r2SCAN meta-GGA predicts that rhombohedral CaTiSbP3O12 [R3c] has a bandgap pressure coefficient α_P of 13.2 meV/GPa, a calculated change in band gap per unit volumetric strain of -1.10 eV and a bulk modulus B of 83.9 GPa. r2SCAN meta-GGA predicts that La4Sn2N [P21/m] has a formation energy per atom of -1.06 eV per atom. r2SCAN meta-GGA gives orthorhombic NdLiGe2 [Pnma] a bulk modulus B of 62 GPa. r2SCAN meta-GGA gives orthorhombic FeCrW [Imma] a DOS(E_F) (with SOC) of 0.86 per eV per atom and an atomisation energy per atom including spin-orbit effects of 4.99 eV per atom.